Computed values

Formula  Space group  Case  Functional  Remark  Result
Ge(111) with one H bonded to every outermost Ge atom  -  etch step (*Ge)3GeBr + Br(g) → (*Ge)2GeBr2 + *Ge• (Br• breaking the Ge-Ge back bond), 1.25 nm² slab cell  r2SCAN+rVV10  its electronic state is in doubt; the saddle covers only part of the step; the saddle may be that of another motion; without the halogen atom's spin-orbit coupling  ΔZPE‡ (separated reactants → TS) 0.01 eV
bare anatase TiO$_2$(001) surface  -  etch step CF3I(g) → CF3 (on 1 O and 1 Ti) + I (on 1 Ti), with the surface's Ti-O parted (CF3I breaking its C-I bond), 1.28 nm² slab cell  r2SCAN+rVV10  the surface is metastable, as it has a lower form  Bader atomic charge of the reacting titanium atom in the transition-state structure 2.22 e; Bader atomic charge of the reacting oxygen atom in the transition-state structure -0.92 e; Bader atomic charge of the reacting carbon atom in the transition-state structure 2.18 e; Bader atomic charge of the reacting iodine atom in the transition-state structure -0.26 e
post-reaction complex of the ligand exchange SiCl$_2$(CH$_2$CH$_3$)$_2$ + Zn(C$_2$H$_5$)$_2$ → SiCl(CH$_2$CH$_3$)$_3$ + Zn(C$_2$H$_5$)Cl in the gas phase  -  singlet spin state  PW6B95-D3(BJ)//ωB97X-D3(BJ)  not checked against measurements  H$_{rel}$ (298 K, separated reactants as zero) -97.5 kJ mol⁻¹
amorphous In-Ga oxide (In:Ga = 1:5)  -  Ga atom (bonded to 4 O; 3.65 Å from the defect) at interstitial H (charge -1; as H on metal; nearest metals Ga at 1.6 Å, In at 2.3 Å, Ga at 3.0 Å, In at 3.1 Å and Ga at 3.2 Å)  r²SCAN  not checked against measurements; a learned potential made the glass; usually not the lowest form at this charge; without the cell's charged background, about 0.2 eV higher per unit of positive charge; with the core hole its sign may differ  initial-state chemical shift of the Ga 1s binding energy from its mean in the defect-free film -0.28 eV; initial-state Ga 1s core-level shift (CLS) from the same atom's binding energy in the pristine structure -0.05 eV
tetragonal SrTiO3  I4/mcm  Pt on Ti's site, charge -1, spin 1/2, about C1 symmetry, nucleus: Ti with 6 O at 1.79 to 2.03 Å, 3.93 Å from the atom with the most spin  DD-PBE0 on HSE06 geometries  hardly checked against measurements for such a metal; some of the distortion may be the host's own  ⁴⁷Ti Fermi contact term a$_{iso}$ -8.59 MHz; A$_{dip}$(⁴⁷Ti) (A∥ = A$_{iso}$ + 2A_dip) -1.82 MHz
hydroxylated monoclinic HfO2(-111), with 2.3 terminal OH and 2.3 bridging OH per nm²  -  N atom (in C4H12N2Zr; bonded to 2 C and Zr, and to Hf of the surface) of the adsorbed product of the step O-H* + O-Zr(NMe2)3* → (O)2Zr(NMe2)2* + HNMe2 (earlier: Zr(NMe2)4 binds at O-H and loses NMe2 as HNMe2), coverage 0.76 per nm²  HSE06 ΔSCF on r2SCAN+rVV10 geometries  not checked against measurements; the product may have lower forms  N 1s XPS chemical shift referenced to nitrogen bonded to 2 C and Zr in gaseous tetrakis(dimethylamido)zirconium(IV) 0.20 eV
BCl$_3$ + SiHCl → BCl$_2$SiHCl$_2$ (insertion, gas phase)  -  -  ωB97X-D3(BJ)  -  r_B–Cl (broken bond, product geometry) 3.33 Å; product Mayer bond order for the broken boron–chlorine bond 0.02; distance between the newly bonded B and Si atoms in the product 2.01 Å; B-Si Mayer BO (bond formed, product) 0.89; distance between the newly bonded Si and Cl atoms in the product 2.04 Å; Si-Cl Mayer BO (bond formed, product) 1.18
the first transition state in the aqueous cleavage of the Si-Si bond of Si(OH)2-Si on an edge of a ten-atom cage cut from silicon and capped with H, as on a (100) face (a cluster model of silicon) by F⁻ with NH4⁺  -  3 further explicit waters, etchant at 1 mol/L, its parts already together, associative path; at this point: Si-F forms  ωB97M-V/SMD//B3LYP-D4  -  Wiberg index of the scissile Si–Si bond to the leaving group 0.84; IAO partial charge of the central Si 1.19 e; IAO partial charge of the leaving silicon atom -0.06 e; Wiberg bond index of the forming Si–F bond 0.20
amorphous multicomponent oxide with In, Ga and Zn cations in a mole ratio of 1:3:6  -  Ga atom (bonded to 4 O; 2.50 Å from the defect) at an O vacancy holding two H (charge 0; as two H on metals; the missing O was bonded to 2 Ga and 1 Zn; nearest metals Ga at 1.8 Å, Ga at 1.9 Å, Zn at 2.5 Å, Ga at 2.6 Å and Zn at 3.2 Å)  r²SCAN  such values missed their lab check; a learned potential made the glass  C_Q (e²qQ/h) of ⁷¹Ga 18.8 MHz; quadrupolar asymmetry parameter η$_Q$ 0.34
HfO$_2$:Al (Pca2₁, 12.5% cation-site substitution, 3.12% of O sites vacant for charge balance)  -  Hf$_{28}$Al$_4$O$_{62}$ SQS (one configuration), (001) film strained biaxially by -2%, collective polarization reversal, anions crossing the cation planes, Pbcm-mediated  r²SCAN  not checked against measurements; a more distorted form of the stress-free polar phase is lower  polarisation switching barrier 178.1 meV per formula unit; energy of the switched state referenced to the as-built state, dopants staying on the same sites 14.2 meV per formula unit; c-axis spontaneous polarization, half the polarization change on switching 84.1 μC cm⁻²
amorphous multicomponent oxide with In, Ga and Zn cations in a mole ratio of 2:1:1  -  O atom (bonded to 3 In and 1 Zn; 3.34 Å from the defect) at interstitial H (charge +1; as a hydroxyl; nearest metals Zn at 2.5 Å, In at 2.5 Å, Ga at 2.7 Å, In at 2.7 Å and In at 2.9 Å)  r²SCAN  such values missed their lab check; a learned potential made the glass; includes a lasting rearrangement of the glass  ¹⁷O NMR quadrupolar coupling parameter C_Q 3.34 MHz; quadrupolar asymmetry parameter η$_Q$ 0.19
monoclinic ZrO$_2$  -  Mo$_{\mathrm{Zr}}$ center, charge 0, spin 1, about C1 symmetry, nucleus: Mo with 7 O at 2.02 to 2.21 Å, part of the defect and with the most spin  DD-PBE0 on HSE06 geometries  -  net spin within the atom's Voronoi cell 1.618 electrons
lone cesium adatom on suspended monolayer 1H-MoSe$_2$ with a molybdenum monovacancy  -  in its adsorbed configuration  r2SCAN+rVV10  this method missed its lab check  distance of the atom from the monolayer mid-plane 4.51 Å
HF-induced splitting of SiH(GeH$_3$)$_2$-GeH$_3$ (SiGe model cluster) at its Si–Ge bond with H$_3$O⁺ as co-reactant under aqueous conditions  -  adduct-free direct pathway, 1 M etchant as a preformed complex, 3 added explicit waters  ωB97M-V/SMD//B3LYP-D4  this method missed its lab check; the change with temperature is unreliable; a lower path may exist; ωB97M-V's barriers for Ge and SiGe are far above those from measured etch rates  Δ‡G at 80 °C (greatest increase from the reactants or any preceding local minimum) 143.5 kJ mol⁻¹; lg(k/s⁻¹) per bond from Eyring theory at 80 °C and c(preassociated etchant) = 1 mol/L -8.4
SiH$_3$Cl adsorbed on a silicon-terminated NbSi$_2$(10$\bar{1}$2) slab precovered with 6.5 bromine atoms per nm²  -  slab cell with a surface area of 1.53 nm²  r2SCAN+rVV10//rev-vdW-DF2  the same calculation in rev-vdW-DF2 missed its lab check on clean surfaces; the surface itself rearranges; an adsorbed state may be short-lived; it binds differently on the clean surface  ΔΔE_ads vs. clean surface (positive = weaker binding) 0.73 eV
amorphous HfO2 on monolayer WS2  -  O atom (bonded to 3 Hf at 2.11 to 2.18 Å; 2.3 Å from the defect's centre; 6.3 Å into the amorphous HfO2 from the other interface) at an O vacancy (charge +2; 6.2 Å into the amorphous HfO2 from the interface) in a stack  r2SCAN ΔSCF on HSE06+D3(BJ) geometries  atoms' shifts narrowly missed their lab check; one small model of the interface; includes a wider rearrangement of the stack  O 1s core-level shift relative to the same atom in the defect-free structure -0.37 eV
C  Fd$\bar{3}$m  Zr$_{\mathrm{C}}$ center, q = -1, S = 1/2, near-D2d symmetry  DD-PBE0 on HSE06 geometries  -  total spin population on the C atoms 0.53 electrons; total spin population on the Zr atoms 0.47 electrons
hydroxylated wurtzite ZnO(0001), with 5.6 bridging OH per nm²  -  surface Zn atom (bonded to 3 O, and to Cl of the adsorbate; 1.3 Å below the adsorbate-free surface's top heavy atom) beside the adsorbed product of the step O-SnCl3* + H2O → O-SnCl2(OH)* + HCl (earlier: SnCl4 binds at O-H and loses Cl as HCl), coverage 0.92 per nm²  PBEsol ΔSCF on r2SCAN+rVV10 geometries  its lab check passed, but had no case like this; the slab has an unscreened polarization field; the slab's own field lowers the top's lines by roughly 0.2 eV against the substrate's; its calibration, in a metal, may not carry over; the product may have lower forms  Zn 2p3/2 binding energy (referenced to the vacuum level of the adsorbate-free surface, calibrated to one measured line) 1024.20 eV
tetragonal rutile SnO$_2$  -  interstitial Ca diffusion, path: the lowest for long-range travel along one line, charge +2  HSE  not checked against measurements  lowest principal component of the activation elastic dipole tensor, transition state minus the orientation average of the ground state (positive if the crystal expands) -2.7 eV; intermediate principal component of the activation elastic dipole, saddle point minus orientation-averaged ground state (positive if it expands the crystal) 0.8 eV; maximum eigenvalue of the elastic dipole difference P$_{saddle}$ − ⟨P$_{gs}$⟩, with ⟨ ⟩ the average over orientations (positive = expansive) 0.8 eV
Pca21-phase ZrO$_2$ with magnesium on 3.12% of its cation sites, 1.56% of its O sites vacant to compensate and a further 1.56% vacant without compensation  -  fully relaxed, single Zr$_{31}$MgO$_{62}$ SQS  HSE  not checked against measurements  lattice parameter a 5.254 Å; b lattice parameter 5.053 Å; cell parameter c 5.087 Å
w-AlN:Y with Y at 8.33% of cation sites  -  (0001) film, +2% biaxial strain, Al$_{44}$Y$_4$N$_{48}$ SQS cell, homogeneous polarization switching via the h-BN-like structure  r²SCAN  not checked against measurements  polarisation switching barrier 277.2 meV per formula unit; energy of the switched state referenced to the as-built state, dopants staying on the same sites 0.5 meV per formula unit
β-Si$_3$N$_4$(0001) with NH$_2$ and NH coverages of 6.0 and 6.0 nm⁻²  -  etch step (*N)2(*NH)Si(SH) + HF(g) → (*N)2SiF(SH) + *NH2 (HF breaking the Si-N back bond (to *NH)), A$_{cell}$ = 1.50 nm²  r2SCAN+rVV10  not checked against measurements; the path runs on past a lower adduct  energy of the product state with respect to the non-interacting reactants 1.31 eV
ZnF$_2$ (110)  -  ligand transfer F* + GeCl4 → Cl* + GeFCl3, which hands Cl to a top Zn atom (originally bonded to 5 F), 1.65 nm² slab cell  r2SCAN+rVV10  this method missed its lab check on barriers  activation energy from the adsorbed state 0.55 eV; energy of the transition state relative to the isolated reactants -0.33 eV; reverse activation energy from the adsorbed products 0.30 eV
one Pb atom on suspended single-layer 1H-TaS$_2$ with one O substituting for S on the upper side  -  -  rev-vdW-DF2  the same calculation in r2SCAN+rVV10 missed its lab check  depth of the deepest binding site below the free-atom energy (positive if bound) 3.81 eV; transition-state energy for penetration relative to the free atom 1.29 eV; relative energy of the deepest site (zero: Pb atom in its bulk) -0.66 eV; energy relative to bulk Pb at the transition state for passing through 4.44 eV; ΔE at the most stable site, relative to an adatom on the defect-free sheet -0.02 eV; E$_{TS}$ for penetration vs. adatom on the pristine sheet 5.08 eV